ReSc6O12 (11-20) (R-3, no. 148), film 9.2 angstroms in thickness / r²SCAN / electron affinity χ: 2.29 eV
AlB2P2As (I-4m2), (100) surface, 3.4 Å film / PBEsol+D3(BJ) / electron affinity χ: 3.90 eV
RbIn4I5, (100) film, about 11 Å thick ({310} on the underlying cubic axes), with Au for the outermost In / mTASK / electron affinity χ: 2.27 eV
VZn2AcN4 (100) (I-42m, no. 121), film 10.7 angstroms in thickness / PBEsol / electron affinity χ: 4.33 eV
PbO (Pnma, no. 62), 2D sheet, 2-layer / vdW-DF / electron affinity χ: 2.34 eV
CuPbF4 (010) (C2/m, no. 12), film 5.7 angstroms in thickness / PBEsol (remark: doubtful: the cells may differ in a second way, such as a distortion that only some of them made, so their differences needn't come from the stated change) / electron affinity χ: 5.93 eV
AgInSe2, (11-20) film, about 9 Å thick (on the ordered crystal's own axes), with S for the outermost Se / PBEsol / electron affinity χ: 4.87 eV
Tl2PdHgCl6 (C2/m), (010) surface, 10.2 Å film / r²SCAN / electron affinity χ: 4.96 eV
MoYN3 (001) (C2/c, no. 15), film 5.8 angstroms in thickness / PBEsol / electron affinity χ: 3.86 eV
CrMgRbBr6, slab cut parallel to the (11-20) plane, ca. 10 Å thick, outermost bromine exchanged for chlorine / HSE06 / electron affinity χ: 4.94 eV
Cs2BaI4 (C2/m), (010) surface, 10.2 Å film / SG4 / electron affinity χ: 1.93 eV
MgLiCl2Br (010) (P2_1/m, no. 11), film 11.3 angstroms in thickness / WC / electron affinity χ: 2.13 eV
AlAuClBr3 (P1, no. 1), 2D sheet, 2-layer / TASK (remark: doubtful) / electron affinity χ: 3.36 eV
AgBaSbSe3 (010) (P2_1/m, no. 11), film 10.6 angstroms in thickness / HSE06 / electron affinity χ: 3.28 eV
Cd3LiCsO4 (010) (Cm, no. 8), film 3.7 angstroms in thickness / r²SCAN / electron affinity χ: 1.70 eV
HfMnO4 (P2/c), (010) surface, 15.4 Å film / r²SCAN (remark: not the ground state) / electron affinity χ: 6.23 eV
GeSiN2O (010) (Cc, no. 9), film 5.6 angstroms in thickness / MS1 / electron affinity χ: 3.92 eV
In4P2AsSb (11-20) (P3m1, no. 156), film 6.4 angstroms in thickness / HISS / electron affinity χ: 4.05 eV
Bi2S3 (0001) (R-3c, no. 167), film 6.2 angstroms in thickness / HSE06 / electron affinity χ: 3.65 eV
SnGe4Si (010) (Cm, no. 8), H-terminated 6.1 Å slab / GAM / electron affinity χ: 3.15 eV
Mg2Si (Fm-3m), (111) surface, 11.0 Å film / r²SCAN / electron affinity χ: 2.59 eV
K2PtCl6-type TiK2Cl6 (111), film 11.2 angstroms in thickness / HISS / electron affinity χ: 4.06 eV
SnHfS4 (P2_1/m, no. 11), 2D sheet, 2-layer / TASK / electron affinity χ: 4.89 eV
CsYbI3 (Pnma), (001) surface, 4.2 Å film / PBEsol / electron affinity χ: 2.67 eV